compound; space group; case; functional; remark; result
cesium potassium thallium selenide CsKTl2Se4; I422, #97; -; PBEsol; -; volume 31 Å³/atom
Hf2Ti3CN4; I4mm; -; PET-MAD-S 1.6 (machine-learned potential); -; "shear modulus (Hill average) 152.5 GPa; Young's modulus (Hill average) 376.2 GPa; elastic constant C11 441.4 GPa; elastic constant C12 193.6 GPa; elastic constant C13 96.56 GPa; elastic constant C33 464.4 GPa"
strontium gold silicide SrAu3Si2; P-1, #2; substitutional Al on the Si site (Al_Si) (6-fold site), 1 out of 8; r2SCAN; -; substitution energy -0.7 eV
magnesium vanadium oxide Mg2VO4; Fd-3m, #227; substitutional Ga on the Mg site (Ga_Mg), 1 out of 8; MVS; -; "density of states within about 0.4 eV of the Fermi level 0.363 states/eV per atom; spin polarisation near the Fermi level 100 %; net spin moment of the cell 5.001 μB; largest spin moment on one atom 1.277 μB"
Co2Al2Si; P-3m1; In substituting for Al, 1 in 12; mBEEF; -; density of states within about 0.4 eV of the Fermi level 0.577 states/eV per atom
Ge10Si5C; Pm, #6; substitutional P on the Ge site (P_Ge) (site 3 of 10), 1 out of 20; PBEsol; -; density of states within about 0.4 eV of the Fermi level 0.135 states/eV per atom
Rh2In3; P-3m1; (0001) surface, 16.4 Å film; TASK; -; work function 4.2 eV
HfSnS2Te2; P3m1; -; optB88-vdW; -; density of states within about 0.4 eV of the Fermi level 0.281 states/eV per atom
PtAg2 intermetallic; P-3m1, #164; (10-11) surface, film thickness 9.2 Å; LDA; doubtful: it includes the strain energy of another functional's geometry; surface energy 2.0 J/m2
titanium cobalt germanide TiCoGe2; P4/nmm, #129; (100) surface, film thickness 9.2 Å; PET-OMat-S (machine-learned potential); -; surface energy 1.6 J/m2
W4Pt4AgAu3 intermetallic; I4mm, #107; -; SCAN+rVV10; -; density of states within about 0.4 eV of the Fermi level 0.409 states/eV per atom
Al2SiTe (110) surface; I-42d, #122; film thickness 14.7 Å; LDA; -; ionization energy 5.1 eV
Mo2Ir3Rh3; P-6m2; neutral Mo-on-Ir antisite, 24-atom cell, from the pure elements; rev-vdW-DF2; doubtful: it includes the strain energy of another functional's geometry; defect formation energy 0.3 eV
W8Cr; I4/mmm; -; HSE06; -; calculated band gap 0.0 eV
tantalum niobium vanadium nitride TaNb2VN4; P3m1, #156; (11-20) surface, film thickness 5.8 Å; r2SCAN; -; work function 4.1 eV
TaNi5 intermetallic; P2/m, #10; -; SOGGA; -; volume 11 Å³/atom